DFT results

r²SCAN gives the (100) surface of Rh2S3 [Pbcn] an E<sub>vac</sub> − E<sub>VBM</sub> of 5.2 eV.
r²SCAN gives BeCaGd<sub>2</sub>O<sub>5</sub>(210) surface [Pna2<sub>1</sub>] an E<sub>vac</sub> − E<sub>VBM</sub> of 5.4 eV.
r²SCAN gives double perovskite tricalcium tungstate(010) surface an E<sub>vac</sub> − E<sub>VBM</sub> of 6.0 eV.
r2SCAN+rVV10 gives GeLi<sub>2</sub>O<sub>4</sub>Pb(101) surface [I-42m] an E<sub>vac</sub> − E<sub>VBM</sub> of 4.9 eV.
r2SCAN+rVV10 predicts that Er<sub>2</sub>Se<sub>4</sub>Sr(111) surface [P2/m] (remark: 4f levels left out) has an E<sub>vac</sub> − E<sub>VBM</sub> of 5.4 eV.
r²SCAN gives BrCl<sub>2</sub>K<sub>3</sub>(10-12) surface [P-3m1] an E<sub>vac</sub> − E<sub>VBM</sub> of 6.1 eV.
r²SCAN gives La<sub>2</sub>O<sub>9</sub>Si<sub>3</sub>(10-10) surface [P6<sub>3</sub>/m] an E<sub>vac</sub> − E<sub>VBM</sub> of 6.2 eV.
r²SCAN gives Ga<sub>2</sub>MgN<sub>4</sub>Si(102) surface [I-42m] an E<sub>vac</sub> − E<sub>VBM</sub> of 5.3 eV.
r²SCAN gives the (11-20) surface of 14H-SiC [P3m1] an E<sub>vac</sub> − E<sub>VBM</sub> of 5.6 eV. When SiC (phase not stated) is measured, the ionisation energy is 6.46 eV (p-type; sum of electron affinity and band gap).
r2SCAN+U+rVV10 gives a (100)-oriented surface of NiV<sub>2</sub>O<sub>6</sub> (nickel metavanadate) [P4<sub>2</sub>/mnm] an E<sub>vac</sub> − E<sub>VBM</sub> of 7.8 eV.
r²SCAN gives Cd<sub>2</sub>HgMgTe<sub>4</sub>(102) surface [I-42m] an E<sub>vac</sub> − E<sub>VBM</sub> of 5.5 eV.
r²SCAN predicts that Sb<sub>2</sub>Sr<sub>4</sub>Te(100) surface [I-42d] has an E<sub>vac</sub> − E<sub>VBM</sub> of 3.9 eV.
r2SCAN+D4 predicts that S<sub>5</sub>Sb<sub>2</sub>Te(100) surface [Cmcm] has an E<sub>vac</sub> − E<sub>VBM</sub> of 5.5 eV.
r²SCAN predicts that C<sub>6</sub>H<sub>5</sub>N<sub>3</sub>(100) surface [Pna2<sub>1</sub>] has an E<sub>vac</sub> − E<sub>VBM</sub> of 5.5 eV.
r2SCAN+rVV10 gives CdHgS<sub>2</sub>(110) surface [I-42d] an E<sub>vac</sub> − E<sub>VBM</sub> of 6.0 eV.
r²SCAN gives the (100) surface of LiGdMo2O8 [P2/c] an E<sub>vac</sub> − E<sub>VBM</sub> of 7.5 eV.
r²SCAN gives 6H hexagonal perovskite Ba<sub>3</sub>O<sub>9</sub>SrTa<sub>2</sub>(10-14) surface an E<sub>vac</sub> − E<sub>VBM</sub> of 5.0 eV.
r²SCAN gives ScSrTe<sub>4</sub>Y(100) surface [Pnma] an E<sub>vac</sub> − E<sub>VBM</sub> of 4.8 eV.
r²SCAN gives cubic tin telluride(100) surface an E<sub>vac</sub> − E<sub>VBM</sub> of 4.2 eV.
r2SCAN+rVV10 gives Ca<sub>2</sub>CdN<sub>2</sub>(110) surface [I4/mmm] an E<sub>vac</sub> − E<sub>VBM</sub> of 3.7 eV.
r2SCAN+rVV10 gives the (010) surface of MgAl2SiN4 [Pmn21] an E<sub>vac</sub> − E<sub>VBM</sub> of 5.1 eV.
r²SCAN gives SnTe<sub>4</sub>Tl<sub>2</sub>Zn(110) surface [I-42m] an E<sub>vac</sub> − E<sub>VBM</sub> of 4.6 eV.
r2SCAN+U predicts that the (0001) surface of BaSrFe4O8 [P-31m] has an E<sub>vac</sub> − E<sub>VBM</sub> of 3.5 eV.
GGA-PBEsol gives the (20-1) surface of Al4SiO8 [C2/m] an E<sub>vac</sub> − E<sub>VBM</sub> of 8.2 eV.
r²SCAN predicts that the (101) surface of Ag4Sb2O5 [Pnna] has an E<sub>vac</sub> − E<sub>VBM</sub> of 5.5 eV.
r2SCAN+rVV10 gives AgAs<sub>2</sub>Ga<sub>3</sub>Te<sub>2</sub>(001) surface [P-4m2] an E<sub>vac</sub> − E<sub>VBM</sub> of 4.5 eV.
r²SCAN predicts that CdGeLi(10-2) surface [P2<sub>1</sub>/c] has an E<sub>vac</sub> − E<sub>VBM</sub> of 3.7 eV.
r2SCAN+U+rVV10 predicts that O<sub>4</sub>SnV(100) surface [I4<sub>1</sub>md] has an E<sub>vac</sub> − E<sub>VBM</sub> of 5.7 eV.
r²SCAN predicts that AuO<sub>8</sub>TmW<sub>2</sub>(010) surface [P2/c] (remark: 4f levels left out) has an E<sub>vac</sub> − E<sub>VBM</sub> of 5.8 eV.
r²SCAN gives CrMg<sub>7</sub>O<sub>32</sub>Sc<sub>16</sub>(100) surface [P-43m] an E<sub>vac</sub> − E<sub>VBM</sub> of 3.1 eV.
r²SCAN gives the (010) surface of In3AsS3 [Cm] an E<sub>vac</sub> − E<sub>VBM</sub> of 5.9 eV.
r2SCAN+rVV10 gives AlCNSi(11-20) surface [P3m1] an E<sub>vac</sub> − E<sub>VBM</sub> of 5.4 eV.